Calculated properties

Calculations on silicon replacing zinc in wurtzite ZnO in P6_3mc (charge +2, no free-carrier scattering, 1e20 defects/cm³) with HSE06 (partly with r2SCAN force constants) + T-matrix and Boltzmann transport (remark: the same calculation in r2SCAN missed its lab check on dopants that give free carriers; the defect's scattering is probably a little low; the longest shear waves are probably too slow) yield a ⟨τph-def⁻¹⟩ at 0.5 THz of 0.017 ns⁻¹ and a ⟨τph-def⁻¹⟩ at 1 THz of 0.28 ns⁻¹.

With RPBE-D3//r2SCAN+rVV10, we obtain for adsorbed OH on a bare monoclinic HfO2 (001) surface (coverage 0.95 per nm², intact) (remark: not checked against measurements; the surface is metastable, as it has a lower form; a bond of the surface opens) an adsorption energy, negative when adsorption is favourable of -2.28 eV.

Calculations on Ni in bcc Mo at the Σ = 3 symmetric tilt boundary, GB plane (112), rotation axis [1-10] (one solute atom per 0.73 nm²) with RPBE (remark: the same calculation in r2SCAN missed its lab check) yield a solute segregation energy to the lowest-energy site from a substitutional site in bulk Mo (negative if bound) of -0.39 eV.

Calculations on the aqueous conversion of [Y(H3SiO4)(H2O)7]²⁺ (dodecahedral, singlet, ligand bound by 1 O, protonated at O ×3) to [Y(H3SiO4)(H2O)6]²⁺ (capped trigonal prismatic, singlet, ligand bound by 1 O, protonated at O ×3) (balanced by liquid water; ligand, in any protonation state: silicate) with ωB97M-V/SMD//B3LYP-D4 with no outer waters (remark: not checked against measurements) yield a standard free energy change ΔG° at 25 °C of 7.5 kJ mol⁻¹.

With r2SCAN+rVV10//rev-vdW-DF2, we obtain for CH3C(O)CHC(CH2)O* dissociation into CH3C(CH)O* and CH2CO* on Cu(111) (remark: the same calculation in rev-vdW-DF2 missed its lab check) an ETS − EIS, with the adsorbed reactant as initial state of 1.53 eV.

With DFT-PBEsol, we obtain for the band of the antisymmetric deformation of CH3 bonded to C (6 modes per cell) at the reacting site after the step AsH2C(CH3)3(g) → AsHC(CH3)3* + H* (at two bonded surface atoms (bare Al and bare As)) on clean AlAs(110) (1.4 nm² cell) (remark: the product may have lower forms) an intensity-weighted mean harmonic frequency of 1410 cm^-1.

With transition-state theory on HSE06-D3(BJ)//r2SCAN+rVV10, we obtain for the reaction O-[C2H6ClSi]* + Hf(NMe2)4 → O-Hf(NMe2)3* + [C2H6ClSi]NMe2 (Hf(NMe2)4 = tetrakis(dimethylamido)hafnium) at a full inhibitor layer of dichlorodimethylsilane (bound by SiMe2Cl2 + H* → SiC2H6Cl* + HCl; 2.8 per nm²) on amorphous SiO2 with 4.1 OH/nm² (1.45 nm² cell, gas at 10 Pa) (remark: not checked against measurements; an unconfirmed saddle; one patch of a glass that a learned potential made; the slab has a lower form; with estimated vibrations) a log10 of the site-normalised net rate (s⁻¹) at 150 °C, parallel reactions not considered of -32.0, a log10 of the site-normalised net rate (s⁻¹) at 250 °C, parallel reactions not considered of -26.9 and a log10 of the site-normalised net rate (s⁻¹) at 350 °C, parallel reactions not considered of -23.4.

Calculations on gaseous WF3Cl⁻ (doublet, anion of: chlorotrifluorotungsten) with ωB97X-D3(BJ) yield a maximum Hirshfeld spin population ρs(F) of 0.07 and a Hirshfeld spin on Cl of 0.08.

With CCSD(T)//ωB97X-D3(BJ), we obtain for the gas-phase dissociation Hdmae → (CH3)2NCHCH2OH + H (parent molecule: 2-dimethylaminoethanol) (remark: not checked against measurements) a dissociation energy at 0 K of 3.92 eV.

Calculations on the etch step (*Ge)2(*SiF)SiF → the surface without it + SiF2(g) (SiF2 leaving, with its neighbour's F; Ge in place of two of the site's Si neighbours) on mono-F-terminated Si(100)-(2×1) (one F bonded to each dimer atom) (1.18 nm² cell) with r2SCAN+rVV10 (remark: for the first to leave a perfect terrace) yield a ΔZPE for the step to the separated products of -0.13 eV.

With LAK on r2SCAN geometries, we obtain for crystalline germanium (Fd-3m) with 3.4×10²⁰ cm⁻³ of bismuth impurities occupying 0.781% of the lattice sites (periodic array of neutral dopants, at the undoped r2SCAN lattice, no spin-orbit coupling, conduction band edge taken at L) (remark: not checked against measurements) a change in VBM energy due to doping, with the host atom cores as reference of -0.017 eV, a retained spectral weight at the valence band maximum (VBM) of 100 %, a bismuth character of the valence band edge of 1.1 %, a shift of the conduction band minimum on doping, referenced to the host atomic cores of -0.050 eV, a retained spectral weight at the conduction band minimum (CBM) of 95 % and a projection of the CBM state onto Bi of 2.2 %.

Calculations on rutile TiO2 ((001) film strained 50% of the way to the lattice of MoO2, space group I-4) with DD-PBE0 on r2SCAN+rVV10 geometries (remark: not checked against measurements) yield a calculated bandgap of 3.24 eV.